{"formula": "trigonal Pt2SSeTe2", "sg": "P-3m1, No. 164", "xc": "rev-vdW-DF2", "density of states N(E) averaged over approximately EF ± 0.4 eV [states/eV per atom]": 0.424}
{"formula": "TaTiFe", "sg": "Imma", "xc": "r²SCAN+rVV10", "atomic volume [Å3/atom]": 14.9}
{"formula": "CrMn3Te8", "sg": "R-3m", "case": "sheet, 2 layers", "xc": "PBEsol+DMFT", "largest persistent d-electron local moment in the paramagnet [μ_B]": 3.243, "largest instantaneous d-shell magnetic moment [μ_B]": 3.478}
{"formula": "ZrAgZn2", "sg": "Fm-3m", "case": "(110) surface, 4.5 Å film", "xc": "r²SCAN+SOC", "work function φ [eV]": 4.10}
{"formula": "orthorhombic In2NAs (110)", "sg": "Pmc21, No. 26", "case": "13.5 Å thick layer", "xc": "r²SCAN", "E_vac − E_VBM [eV]": 5.14}
{"formula": "monoclinic Sr2InSn", "sg": "P21/m, No. 11", "case": "strontium-site lanthanum (La_Sr) (next to 4 In and 3 Sn), substituted fraction x = 1/16", "xc": "PBEsol", "substitutional energy [eV]": -0.11}
{"formula": "tetragonal ordered In0.8Ga0.2P", "sg": "I-4, No. 82", "xc": "DD-r²SCANH", "calculated largest gap near EF [eV]": 1.722, "calculated gap between the highest occupied and lowest unoccupied levels [eV]": 1.722, "experiment": "In0.8Ga0.2P (alloy, F-43m): band gap = 1.54 eV (single crystal, 300 K, direct, absorption)"}
{"formula": "tetragonal YTi3Pd12", "sg": "P4/mmm, No. 123", "case": "neutral palladium on the titanium site (Pd_Ti) (site 1 of 2), 32-site supercell", "xc": "r²SCAN", "density of states N(E) averaged over approximately EF ± 0.4 eV [states/eV per atom]": 0.552}
{"formula": "hexagonal Ag2In", "sg": "P-62m, No. 189", "xc": "SCAN", "remark": "doubtful: the k-mesh, or the interpolation on it, may be too coarse", "density of states N(E) averaged over approximately EF ± 0.4 eV [states/eV per atom]": 0.270}
{"formula": "rhombohedral CdPbO3", "sg": "R-3, No. 148", "case": "oxygen-site nitrogen (N_O), substituted fraction x = 1/18", "xc": "PBEsol", "remark": "doubtful: two programs disagree under PBEsol", "maximum spin magnetic moment on a single atom [μ_B]": 0.661}
{"formula": "tetragonal CdZn2SeTe2", "sg": "I-4m2, No. 119", "xc": "r²SCAN", "atomic volume [Å3/atom]": 28.6}
{"formula": "tetragonal Ni3CuAl2 (110)", "sg": "P4/mmm, No. 123", "case": "8.2 Å thick layer", "xc": "WC", "density of states N(E) averaged over approximately EF ± 0.2 eV [states/eV per atom]": 0.513}